First-principles data

formula & symmetry & functional & remark & calculated energy band gap [eV] \\
\hline
MnNiV2O7 & C2 & r²SCAN & not the ground state & 0.74 \\